Calculated properties

Q: What does RPBE ΔSCF on r²SCAN+rVV10 geometries give for a surface Ir atom (bonded to 9 Ir, and to Br of the adsorbate; level with the adsorbate-free surface's top heavy atom; one of 3 alike) beside reacted HBr (split into Br (on Ir) and H (on Ir)) on bare Ir(111) (coverage 0.98 per nm²) (remark: other products may be lower)?
A: The Fermi-referenced Ir 4f7/2 XPS binding energy calibrated to a single measured peak is 60.45 eV and the iridium 4f7/2 core-electron binding energy shift (ΔCEBE) from the same level in the substrate is -0.36 eV.